Formula & Symmetry & System & Method & Isomeric shift of the ⁵⁷Fe Mössbauer line [mm/s] \\
\hline
TiNbFe$_4$ & F$\bar{4}$3m & element: Fe & r²SCAN, calibrated & -0.25 \\
rhombohedral LaFeO3 & R-3c & element: Fe & r²SCAN, calibrated & 0.47 \\
ZnMn4Fe2O7 & C2/m & element: Fe & r²SCAN, calibrated & 1.05 \\
Fe$_2$SiO$_6$ & P312 & element: Fe & r²SCAN, calibrated & 0.13 \\